1. hexagonal Sc2FeCo3 (P63/mmc): r²SCAN (remark: doubtful) modulus of rigidity (Hill average) 36.02 GPa, modulus of elasticity (Hill average) 99.20 GPa, second-order elastic constant C11 184.2 GPa, second-order elastic constant C12 137.0 GPa, second-order elastic constant C13 82.64 GPa, second-order elastic constant C33 237.5 GPa
2. Mo2CoNiSi2 (R3m): PET-OMat-S (machine-learned potential) modulus of rigidity (Hill average) 45.89 GPa, modulus of elasticity (Hill average) 126.8 GPa, second-order elastic constant C11 235.0 GPa, second-order elastic constant C12 151.6 GPa, second-order elastic constant C13 148.4 GPa, second-order elastic constant C33 237.2 GPa
3. Fe2Pt3Al (Cmmm): PET-OMat-S (machine-learned potential) modulus of rigidity (Hill average) 79.35 GPa, modulus of elasticity (Hill average) 202.1 GPa, Voigt-Reuss-Hill Poisson ratio ν_VRH 0.274, aggregate compressional wave velocity VP 4.238 km/s, polycrystalline shear wave velocity 2.367 km/s, Debye temperature derived from elastic moduli 324.4 K
4. tetragonal Sc4CNO2 (I4/mmm): SevenNet-0 (machine-learned potential) modulus of rigidity (Hill average) 91.65 GPa, modulus of elasticity (Hill average) 235.3 GPa, second-order elastic constant C11 305.3 GPa, second-order elastic constant C12 130.0 GPa, second-order elastic constant C13 96.49 GPa, second-order elastic constant C33 379.5 GPa